Computed values

## intermediate in the aqueous oxidation of the Zn-Te bond of Zn(OH)(H2O)2-TeH (a cluster model of ZnTe) by H2O2, 3 further explicit waters, etchant at 1 mol/L, multistep oxidation; at this point: with the bond whole and a new group other than water on the metal
B3LYP-D4/C-PCM results
distance between the central Zn and the leaving Te: 2.578 Å